Computed values

1. Zn4Mg7CaO12 (P3m1, no. 156): r2SCANh theoretical band gap E_g 4.6 eV
2. Th (Fm-3m): r2SCAN bulk modulus 55 GPa; vs experiment: bulk modulus = 54 GPa (fcc)
3. WErB4 (Pbam, no. 55): r2SCAN bulk modulus 235 GPa
4. ZnK2Se2 (Ibam, no. 72): r2SCAN+rVV10 shallow-donor binding energy in the hydrogenic effective-mass approximation 76.2 meV, orbit radius of a donor electron in the hydrogenic model 12.9 Å, total (electronic + ionic) dielectric constant ε_0 for screening of a point charge 7.6